tetragonal CaMg₅N₂Bi₂ [#139]
functional: DFT-LDA
hole effective mass (harmonic mean over directions): 0.087 m₀
G_VRH: 60.82 GPa
Young's modulus E in the Hill approximation: 145.6 GPa
highest Gamma-point phonon wavenumber of the calculated cell: 464.0 cm^-1
ν_VRH: 0.197
polycrystalline longitudinal sound velocity: 5.251 km s⁻¹

monoclinic In₂Te₅ [#12]
functional: DFT-LDA
hole effective mass (harmonic mean over directions): 0.517 m₀
G_VRH: 17.06 GPa
Young's modulus E in the Hill approximation: 43.46 GPa
ν_VRH: 0.274